We ran rev-vdW-DF2 on the reaction Ni(tmeda)Cl2* + Al(N(CH3)2)2* → Ni(tmeda)Cl* + Al(N(CH3)2)2Cl* on Al-terminated NiAl(100) (tmeda: tetramethylethylenediamine) (remark: the barrier may be far too high, as the path may not begin at the reactant's lowest pose) and found that its length of the breaking Ni-Cl bond in the transition state is 3.03 Å, its r(Cl···Al) of the newly forming bond in the transition structure is 3.79 Å, its ν‡ (magnitude of the imaginary frequency, fixed slab) is 65 1/cm and its zero-point energy contribution to the forward activation barrier is -0.04 eV.